Simulation summary

At the HSE06 ΔSCF on r2SCAN+rVV10 geometries level, a surface Sn atom (bonded to 5 O, and to O of the adsorbate; 1.9 Å below the adsorbate-free surface's top heavy atom) beside reacted MoO2Cl2 (turned into Cl2FMoO2 (with F from the slab, on F and Sn)) on rutile SnO₂(110) fluorinated to 4.7 bridging and 4.7 terminal F atoms nm⁻² (at a coverage of 0.78/nm²) (remark: its lab check passed, but had no case like this; other products may be lower) shows a Sn 3d5/2 BE shift from the substrate signal of -0.25 eV.